{"formula": "MoH2Cp adsorbed on Mo(110)", "xc": "rev-vdW-DF2", "shortest adsorbate-surface Mo-Mo bond length [Å]": 2.49, "shortest H–Mo bond length between adsorbate and surface [Å]": 1.97, "longest Mo–C bond in the adsorbed species [Å]": 2.40, "longest C–C bond in the adsorbed species [Å]": 1.43, "Mo–H bond length in the adsorbate [Å]": 1.90}
{"formula": "Mo(N(CH3)2)2 adsorbed on Mo/N-terminated β-Mo2N(001)", "xc": "rev-vdW-DF2", "shortest adsorbate-surface Mo-Mo bond length [Å]": 2.28, "shortest N–Mo bond length between adsorbate and surface [Å]": 2.21, "Mo–N bond length in the adsorbate [Å]": 2.13, "longest C–N bond in the adsorbed species [Å]": 1.48}